Computed values

RPBE//r2SCAN+rVV10 run on α-cristobalite SiO₂(101) surface with a coverage of 4.9 F/nm², etch step (*O)2SiF2 + H2O(g) → (*O)SiF2(OH) + *OH (H2O breaking the Si-O back bond; once the site has reacted with 1 HF), cell area 1.63 nm² (remark: r2SCAN+rVV10 missed its lab check on barriers; a lower path may exist) finished: barrier height ΔE‡ above the adsorbed pre-reaction complex = 1.26 eV, energy of the transition state with respect to the infinitely separated reactants = 1.35 eV, reverse activation barrier = 0.96 eV, effective activation energy E_a,eff (greatest rise from any state to any later state) = 1.35 eV